Computed values

| Crystal | Case | Theory | Remark | O K-edge absorption onset at a cross section of 0.25 Mb [eV] | Intensity-weighted mean energy of the O K-edge absorption (528–548 eV) [eV] | O K-edge NEXAFS peak position (1st of 4) [eV] | E_peak (O K-edge XAS, 2nd of 4 peaks) [eV] | Energy of the 3rd of 4 peaks in the O K-edge XAS spectrum [eV] | O K-edge XANES peak energy (peak 4 of 4) [eV] |
|---|---|---|---|---|---|---|---|---|---|
| amorphous InGaZnO4 (cooled at 3 K/ps) | O atom (neighbours Ga at 1.80 Å (which has 4 O), Zn at 1.92 Å (4 O), In at 2.09 Å (6 O)), defect-free, quenched sample 2, 1 eV broadening, energy scale calibrated to ZnO's measured peak | LAK with a full core hole on r2SCAN geometries | such values missed their lab check; a learned potential made the glass | 532.21 | 538.65 | 534.3 | 535.9 | 537.9 | 544.9 |